MACE-MPA-0 (machine-learned potential) gives orthorhombic Pd2Mn2PtNi2 in Amm2, no. 38 (remark: not the ground state) a Debye temperature from elastic wave velocities of 314.8 K.

DFT (PBEsol) predicts that orthorhombic ordered Cd0.75Hg0.25S in Amm2, no. 38 has a Debye temperature from elastic wave velocities of 201.3 K.

HSE06 hybrid DFT gives tetragonal BaSrMgS2I2 in I4mm, no. 107 a Debye temperature from elastic wave velocities of 214.2 K.

PET-OMat-S (machine-learned potential) predicts that orthorhombic Ni3Fe3Cu2 in Cmmm, no. 65 has a Debye temperature from elastic wave velocities of 429.0 K.